Simulation summary

Compound, Symmetry, Case, Functional, Remark, Result
monoclinic WMo8Pt3, "P2/m, no. 10", -, DFT-HSE06, -, density of electronic states g(E) within roughly 0.4 eV on either side of the Fermi level 0.657 states/eV per atom
Ba6PdN, R-3, "As substituting for N, 1 in 4", r2SCAN+SOC, -, density of electronic states g(E) within roughly 0.4 eV on either side of the Fermi level 0.955 states/eV per atom
monoclinic Sc4PtPd2Zn, "C2/m, no. 12", -, DFT-PBEsol, -, density of electronic states g(E) within roughly 0.4 eV on either side of the Fermi level 0.745 states/eV per atom
Y2Au3Zn4Al, C222, "Hg substituting for Au (8-fold site), 1 in 9", DFT-PBEsol, -, density of electronic states g(E) within roughly 0.4 eV on either side of the Fermi level 0.453 states/eV per atom
rock-salt ScS, "Fm-3m, no. 225", "substitutional Hf impurity at the Sc site, 1-in-16 replacement", DFT-r2SCAN, -, density of electronic states g(E) within roughly 0.4 eV on either side of the Fermi level 0.542 states/eV per atom
Sr5Au4Ge, P4/mmm, "Ba substituting for Sr (site 3 of 3), 1 in 20", HISS, -, density of electronic states g(E) within roughly 0.4 eV on either side of the Fermi level 0.485 states/eV per atom
hexagonal Ti4GeC2P, "P-6m2, no. 187", -, r2SCAN+SOC, -, density of electronic states g(E) within roughly 0.4 eV on either side of the Fermi level 0.384 states/eV per atom
tetragonal Ru2RhAl3, "P4/mmm, no. 123", "neutral vacancy on the Al sublattice (next to 4 Rh and 4 Ru), cell size N_atoms = 24", DFT-PBEsol, -, density of electronic states g(E) within roughly 0.4 eV on either side of the Fermi level 0.732 states/eV per atom
Mn2CoGa, F-43m, "Pt substituting for Co, 1 in 8", DFT-r2SCAN, -, density of electronic states g(E) within roughly 0.4 eV on either side of the Fermi level 0.356 states/eV per atom; spin polarisation near the Fermi level 12.66 %; cell spin magnetic moment 65 Bohr magnetons; highest spin magnetic moment among all atomic sites 3.773 Bohr magnetons
tetragonal MgLaPd2Ga, "I-4m2, no. 119", "neutral Ga on the La site, cell size N_atoms = 25", r2SCAN+SOC, -, density of electronic states g(E) within roughly 0.4 eV on either side of the Fermi level 0.476 states/eV per atom
tetragonal Ag5Al, "P4/mmm, no. 123", "neutral Ag on the Al site, cell size N_atoms = 24", DFT-r2SCAN, -, density of electronic states g(E) within roughly 0.4 eV on either side of the Fermi level 0.284 states/eV per atom
cubic Sr2TiTaO6, "Fm-3m, no. 225", "neutral vacancy on the O sublattice, cell size N_atoms = 30", DFT-PBEsol, -, density of electronic states g(E) within roughly 0.4 eV on either side of the Fermi level 0.283 states/eV per atom
orthorhombic Co2NiCuAl4, "Pmm2, no. 25", "substitutional Pt impurity at the Co site (site 2 of 2), 1-in-8 replacement", r2SCAN+SOC, -, density of electronic states g(E) within roughly 0.4 eV on either side of the Fermi level 0.380 states/eV per atom
half-Heusler MgPdSb, F-43m, "Sn substituting for Sb, 7.69% Sn", DFT-HSE06, -, density of electronic states g(E) within roughly 0.4 eV on either side of the Fermi level 0.333 states/eV per atom
Hf2TaSn2Se10, C2/m, "neutral Se vacancy (next to 2 Hf and 1 Sn), 45-atom cell", DFT-PBEsol, "doubtful: the cells may differ in a second way, such as a distortion that only some of them made, so their differences needn't come from the stated change", density of electronic states g(E) within roughly 0.4 eV on either side of the Fermi level 0.231 states/eV per atom
hexagonal ScRuGa, "P-62m, no. 189", -, DFT-PBEsol, -, density of electronic states g(E) within roughly 0.4 eV on either side of the Fermi level 0.540 states/eV per atom